Simulation summary

LAK on r2SCAN geometries gives an O atom (bonded to 4 In; 3.40 Å from the defect) at an O vacancy (charge +2; the missing O was bonded to 1 In and 2 Ga; nearest metals Ga at 2.6 Å, In at 2.7 Å, In at 2.9 Å, Ga at 2.9 Å and Ga at 3.5 Å) in amorphous indium-gallium oxide (2:1 In:Ga) (remark: such values missed their lab check; a learned potential made the glass; includes a lasting rearrangement of the glass) a C_Q(¹⁷O) of 2.73 MHz.

HSE06 on r2SCAN geometries predicts that an O atom (bonded to 3 In and 1 Zn; to 4 In without the defect; 3.85 Å from the defect) at interstitial H (charge +1; as a hydroxyl; nearest metals Zn at 2.5 Å, In at 2.8 Å, In at 2.9 Å, In at 3.0 Å and In at 3.0 Å) in amorphous oxide with a metal composition of In:Ga:Zn = 10:1:1 (remark: such values missed their lab check; a learned potential made the glass; the structure isn't a minimum in HSE06; includes a lasting rearrangement of the glass) has a C_Q(¹⁷O) of -2.22 MHz.